* amorphous In-Ga-Zn oxide (In:Ga:Zn = 2:1:3), In atom (bonded to 6 O; to 5 O without the defect; 2.72 Å from the defect) at interstitial H (charge -1; as a hydroxyl; nearest metals Zn at 2.5 Å, Zn at 2.6 Å, Zn at 2.6 Å, Ga at 2.7 Å and In at 2.7 Å): r2SCAN meta-GGA (remark: not checked against measurements; a learned potential made the glass; it may ionize in a larger cell; metals trap two of the electrons, and in HSE06 such forms are almost never as stable as charge +1; without the cell's charged background, about 0.2 eV higher per unit of positive charge; with the core hole its sign may differ) In 1s binding energy shift without final-state effects, relative to the In average in the defect-free film 0.08 eV, initial-state chemical shift of the In 1s XPS binding energy from the same atom's defect-free value 0.05 eV
* amorphous In-Ga mixed oxide with a molar In-to-Ga ratio of 3:1, In atom (with a share of the trapped electrons; neighbours O at 2.10, 2.13, 2.17 and 2.20 Å; nearest metal Ga at 3.12 Å; 1.85 Å from the defect) at an O vacancy (charge 0; the missing O was bonded to 4 In; nearest metals In at 1.8 Å, In at 2.0 Å, In at 2.4 Å, In at 2.6 Å and In at 3.3 Å): r2SCAN meta-GGA (remark: not checked against measurements; a learned potential made the glass; it may ionize in a larger cell; with the core hole its sign may differ) In 1s binding energy shift without final-state effects, relative to the In average in the defect-free film 0.15 eV, initial-state chemical shift of the In 1s XPS binding energy from the same atom's defect-free value 0.47 eV
* amorphous InGaZnO4, In atom (bonded to 5 O; 2.73 Å from the defect) at an O vacancy with one H 2.7 Å away (charge -1; as H on metal; the missing O was bonded to 1 In and 3 Zn; the metals nearest to the vacant site are In at 1.4 Å, Zn at 2.2 Å, Zn at 2.4 Å, Zn at 3.0 Å and In at 3.2 Å): r2SCAN meta-GGA (remark: not checked against measurements; a learned potential made the glass; metals trap two of the electrons, and in HSE06 such forms are almost never as stable as charge +1; includes a lasting rearrangement of the glass; without the cell's charged background, about 0.2 eV higher per unit of positive charge; with the core hole its sign may differ) In 1s binding energy shift without final-state effects, relative to the In average in the defect-free film -0.19 eV, initial-state chemical shift of the In 1s XPS binding energy from the same atom's defect-free value -0.11 eV
* amorphous InGaZnO_x (In/Ga/Zn molar ratio 5/1/3), In atom (neighbours O at 2.10, 2.12, 2.20 and 2.22 Å; H at 1.83 Å; nearest metal In at 3.04 Å; 1.83 Å from the defect) at an O vacancy with one H 2.5 Å away (charge -1; as H on metal; the missing O was bonded to 3 In and 1 Zn; the metals nearest to the vacant site are In at 1.6 Å, In at 1.8 Å, Zn at 2.7 Å, In at 2.7 Å and In at 3.3 Å): r2SCAN meta-GGA (remark: not checked against measurements; a learned potential made the glass; metals trap two of the electrons, and in HSE06 such forms are almost never as stable as charge +1; without the cell's charged background, about 0.2 eV higher per unit of positive charge; with the core hole its sign may differ) In 1s binding energy shift without final-state effects, relative to the In average in the defect-free film -0.23 eV, initial-state chemical shift of the In 1s XPS binding energy from the same atom's defect-free value -0.43 eV